Li2TaNbO6 (R3), pressure: 4.5 GPa / DFT-LDA (remark: doubtful: the result may have an error that comes from the set-up or the analysis) / electron band mass: 1.22 mₑ
Li2ScBiS4 (C2/m) / GGA-PBE (remark: doubtful) / electron band mass: 1.01 mₑ
scandium orthoaluminate (R-3) / GGA-PBE / electron band mass: 2.67 mₑ
BaAl2HfO6 (R32) / GGA-PBEsol / electron band mass: 0.52 mₑ
ZrSiC2 (Cm) / GGA-PBE (remark: doubtful) / electron band mass: 1.77 mₑ
InGa2YN4 (P-42m) / GGA-PBEsol / electron band mass: 0.17 mₑ
Cu2InScO4 (P2/m) / GGA-PBEsol / electron band mass: 0.66 mₑ
AlBN2 (P3m1) / GGA-PBEsol / electron band mass: 0.49 mₑ
dimagnesium plumbide (Fm-3m), pressure: 4 GPa / r²SCAN (remark: doubtful: the gap is so narrow that the bands may be inverted) / electron band mass: 0.24 mₑ [measured: Mg2Pb (Fm-3m) at ambient pressure: electron mass = 0.04 m_e]
HfSnSSe3 (P3m1), -1% (0001) biaxial strain / r2SCAN+D3(BJ) / electron band mass: 0.39 mₑ
TaVO5 (Pm), pressure: 3 GPa / GGA-PBE (remark: doubtful) / electron band mass: 1.01 mₑ
yttrium orthoniobate (P21), -3% (001) biaxial strain / r²SCAN (remark: doubtful) / electron band mass: 1.76 mₑ
Zr4HfO10 (Immm), at 3 GPa / GGA-PBEsol / electron band mass: 0.78 mₑ
InGa2AlO6 (R3), under uniaxial strain of -3% in the [0001] direction / GGA-PBEsol / electron band mass: 0.26 mₑ
MoS2, sheet / GFN1-xTB (tight binding) / electron band mass: 0.53 mₑ
SrAgSH (P4/nmm) / LAK / electron band mass: 0.34 mₑ